Calculated properties

With GGA-PBE, we obtain for a substitutional Hg impurity at the Al site (site 1 of 4) in Ti2NbAl9 in C2/m, no. 12 (on 1 of 18 sublattice sites) (remark: doubtful: it relaxed to a cell whose proportions differ from the given one's by over 8%) an electronic DOS in a window of about ±0.4 eV centered on the Fermi energy of 0.426 states/eV per atom.